Simulation summary

polar orthorhombic Hf0.5Zr0.5O2 (space group Pca2_1) with 12.5% of the cations replaced by Lu and 12.5% by Ta, stress-free, one quasi-random Hf12Zr12Lu4Ta4O64 cell, single domain, axis 1 the long one and 3 along the polarization as counted from fluorite by LDA (remark: not checked against measurements) → 33 component of the piezoelectric stress tensor e -1.59 C/m2, 31 component of the piezoelectric stress tensor e -1.38 C/m2, 32 component of the piezoelectric stress tensor e -1.46 C/m2, 15 component of the piezoelectric stress tensor e -0.19 C/m2, 24 component of the piezoelectric stress tensor e 0.75 C/m2
one CO molecule on free-standing pristine hexagonal bilayer SiO2 by RPBE-D3(0) on r2SCAN+rVV10 geometries (remark: r2SCAN+rVV10 missed its lab check on the few such cases measured) → energy of the physisorbed state relative to the separated adsorbate and surface -0.123 eV, adsorption energy in the well inside the pore (vs. free gas, negative if bound) 0.203 eV